Calculated properties

Formula & Symmetry & System & Method & Remark & Result \\
\hline
cubic ZrO2 (111)/TiO2 (100) (P42/mnm) interface & - & - & r²SCAN+rVV10 with HSE06 band edges & - & valence band step from TiO2 to ZrO2 -0.348 eV; conduction band step from TiO2 to ZrO2 1.27 eV \\
In0.5Ga0.5As/Zn0.125Mg0.875S0.0625Se0.9375 interface, coherently strained to (110)-oriented In0.5Ga0.5As & - & - & HSE06 + spin-orbit coupling & this method failed a lab check: barrier for electrons & conduction band step from In0.5Ga0.5As to Zn0.125Mg0.875S0.0625Se0.9375 0.872 eV \\
Pnma GeSe(100) on R-3m Th3N4(0001) & - & - & r²SCAN+rVV10 & - & interfacial work of separation 0.735 J/m^2; shortest interatomic distance across the interface 1.91 Å; interface dipole Δ 0.605 eV \\
LiAlSi (110)/CuInS2 (101) interface & - & - & r²SCAN+rVV10 with HSE06 band edges & - & valence band step from CuInS2 to LiAlSi 0.885 eV; conduction band step from CuInS2 to LiAlSi 0.160 eV \\
P21/m HfSe3(10-1) on P-4m2 AlInAs2(100) [zincblende (110)] & - & - & r²SCAN+rVV10 & - & interfacial work of separation 0.708 J/m^2; shortest interatomic distance across the interface 2.32 Å; interface dipole Δ 1.10 eV \\
ilmenite-type ZnTiO3 & R-3 & (10-17) surface & r²SCAN+rVV10 & - & E_surf 1.07 J/m^2 \\
BiOCl (001)/CuInS2 (110) interface & - & - & r²SCAN+rVV10 with HSE06 band edges & - & valence band step from CuInS2 to BiOCl -2.73 eV; conduction band step from CuInS2 to BiOCl -0.553 eV \\
Fd-3m YPt2(111) on Fm-3m ZrO2(111) & - & - & r²SCAN+rVV10 with HSE06 band edges & this method failed a lab check: a barrier's change between two metals on one substrate & Schottky barrier height for holes 3.97 eV \\
Li (110) on top of BaNbO3 (110) & - & - & r²SCAN+rVV10 & - & interfacial work of separation 1.37 J/m^2; shortest interatomic distance across the interface 1.81 Å; contact potential across the interface 0.177 eV \\
Pt (111) in contact with Li2SiO3 (100) (lithium metasilicate structure) & - & - & r²SCAN+rVV10 & - & interlayer distance at the interface 2.47 Å \\
a-HfO2/Zr3Ta interface & - & - & r²SCAN with HSE06 band edges & a learned potential made the glass; doubtful & Schottky barrier height for holes 4.40 eV \\
Si0.09375Ge0.90625/Cd0.0625Mg0.9375S0.75Se0.25 interface, coherently strained to (110)-oriented GaAs & - & - & HSE06 + spin-orbit coupling & this method failed a lab check: barrier for electrons & conduction band step from Si0.09375Ge0.90625 to Cd0.0625Mg0.9375S0.75Se0.25 0.345 eV \\
ThSiO4 & P21/c & (011) surface & r²SCAN & - & IP 7.22 eV \\
BaI2 (100)/MgS (100) interface & - & - & r²SCAN+rVV10 with HSE06 band edges & - & valence band step from MgS to BaI2 -1.15 eV; conduction band step from MgS to BaI2 -1.09 eV \\
2D heterostructure MoSSe/Mo0.5W0.5Se2 & - & - & r²SCAN+rVV10 with HSE06 band edges & this method failed a lab check: barrier for holes & valence band step from MoSSe to Mo0.5W0.5Se2 0.161 eV \\
P42/mnm GeO2(100) on Fm-3m CrN(100), fit 2 & - & - & r²SCAN+rVV10 & - & interfacial work of separation 1.37 J/m^2; shortest interatomic distance across the interface 1.95 Å; interface dipole Δ 2.12 eV \\
orthorhombic ZnGeN2 & Pna21 & - & DD-r²SCANH with spin-orbit coupling & - & difference between the lowest direct and fundamental band gaps (E_dir − Eg) in DD-r2SCANH 0.00 eV \\
monoclinic Al2O3 (100) on top of WSe2 (0001) & - & - & r²SCAN+rVV10 & - & interfacial work of separation 0.384 J/m^2; shortest interatomic distance across the interface 3.18 Å; interface dipole Δ 0.123 eV \\
Rh2Si deposited on SiGe (001) & - & - & r²SCAN & - & interfacial energy 0.490 J/m^2 \\
Cd (0001) in contact with SiO2 (101) (α-cristobalite structure) & - & - & r²SCAN+rVV10 & - & interlayer distance at the interface 2.92 Å \\
P-3m1 CaCd2As2(10-11) on Pm-3m Mg3NF3(100) & - & - & r²SCAN+rVV10 & - & interfacial work of separation 0.720 J/m^2; shortest interatomic distance across the interface 2.40 Å; interface dipole Δ 0.901 eV \\
ZnSnAs2 (110) on top of InP (110) & - & - & r²SCAN+rVV10 & - & interfacial work of separation 1.63 J/m^2; shortest interatomic distance across the interface 2.34 Å; interface dipole Δ 0.0456 eV \\
Ni2Si (100) on top of Cu2GeTe3 (010) & - & - & r²SCAN+rVV10 & - & interfacial work of separation 1.73 J/m^2; shortest interatomic distance across the interface 2.37 Å; contact potential across the interface -0.0452 eV \\
C49-TiSi2 deposited on Si (001) & - & - & r²SCAN with HSE06 band edges & this method failed a lab check: a barrier's change on adding atoms & Schottky barrier height for electrons 0.532 eV; Schottky barrier height for holes 0.587 eV \\
Fm-3m CaO(100) on P63/mmc Mg3BN3(10-12) & - & - & r²SCAN+rVV10 & - & interfacial work of separation 1.10 J/m^2; shortest interatomic distance across the interface 1.93 Å; interface dipole Δ -0.378 eV \\
Tc3Si on amorphous HfSiO4 & - & - & r²SCAN & a learned potential made the glass; this method failed a lab check: effective work function on HfO₂ & effective workfunction Φ_eff 4.25 eV \\
TaRu (101) on top of MgO (100) & - & - & r²SCAN+rVV10 & - & shortest interatomic distance across the interface 2.25 Å; interface dipole Δ 2.73 eV \\
Pt3Ge (112) on top of NiSi2 (110) & - & - & r²SCAN+rVV10 & - & interfacial work of separation 3.41 J/m^2; shortest interatomic distance across the interface 2.29 Å; contact potential across the interface 0.623 eV \\
Pm-3m CsAu(110) on Fm-3m Mg2Sn(111) & - & - & r²SCAN+rVV10 & - & interfacial work of separation 0.662 J/m^2; shortest interatomic distance across the interface 2.64 Å; interface dipole Δ -1.14 eV \\
Cu deposited on InAlP2 (110) & - & - & r²SCAN with HSE06 band edges & this method failed a lab check: a barrier's change between two contacts on one III–V crystal; this method failed a lab check: a barrier's change between two nitrides or other such compounds on Si or Ge & Schottky barrier height for electrons 1.11 eV; Schottky barrier height for holes 1.12 eV \\
HgI2 (001) on top of Cu2CdSnTe4 (001) & - & - & r²SCAN+rVV10 & - & interfacial work of separation 0.318 J/m^2; shortest interatomic distance across the interface 2.82 Å; interface dipole Δ -0.273 eV \\
ZnS0.625Te0.375/Hg0.0625Zn0.9375Se0.9375Te0.0625 interface, coherently strained to (110)-oriented ZnSe & - & - & HSE06 + spin-orbit coupling & - & conduction band step from ZnS0.625Te0.375 to Hg0.0625Zn0.9375Se0.9375Te0.0625 -0.224 eV; valence band step from Hg0.0625Zn0.9375Se0.9375Te0.0625 to ZnS0.625Te0.375 0.194 eV; computed bandgap of ZnS0.625Te0.375 2.00 eV; computed bandgap of Hg0.0625Zn0.9375Se0.9375Te0.0625 1.97 eV \\